DFT (r2SCAN) predicts that BaMgSn<sub>6</sub> (P4/mmm, No. 123) has an unscreened Drude plasma energy of 5.32 eV, a minimum principal-axis bare plasma energy ħω_p,min of 1.78 eV, an energy of the lowest plasmon mode of 11.91 eV, a −ε′/ε″ (633 nm) of 0.16, a total solar absorptance of an opaque surface of 35 % and a visible light transmittance of a 10 nm film of 21 %.
r2SCAN+rVV10 predicts that Sr<sub>2</sub>CuCl<sub>6</sub> (P2<sub>1</sub>/c, No. 14) has a formation enthalpy of -2.22 eV/atom.
DFT (r2SCAN) gives BaLaMg2 (P4/mmm) a minimum La–Mg interatomic distance of 3.45 angstrom and a minimum Ba–Mg interatomic distance of 3.81 angstrom.
r2SCAN+rVV10 gives Tl<sub>2</sub>AlCr<sub>2</sub>Te<sub>6</sub> (C2/m, No. 12) a μ<sub>0M</sub> of 0.20 T and a spin polarization at E<sub>F</sub> of 30 %.
DFT (r2SCAN) predicts that La<sub>3</sub>Cu<sub>2</sub>Zn<sub>2</sub>Si<sub>4</sub> (Immm, No. 71) has a compression modulus of 91 GPa.
r2SCAN+U predicts that MgNiP4O12 (C2/c) has a formation enthalpy of -2.46 eV/atom.
DFT (r2SCAN) predicts that ordered Nb<sub>3</sub>In<sub>0.75</sub>Ga<sub>0.25</sub> (Pmmm, No. 47) has a width of the photon-energy range with hyperbolic dispersion of 0.00 eV and an average interband ε₂ between 800 and 2500 nm of 46.
r2SCAN+U predicts that inverse spinel CuGa<sub>2</sub>O<sub>4</sub> (P4<sub>1</sub>22, No. 91) has a formation enthalpy of -1.76 eV/atom. Experimentally, CuGa2O4 (Fd-3m) has a formation enthalpy of -1228 kJ/mol (298 K).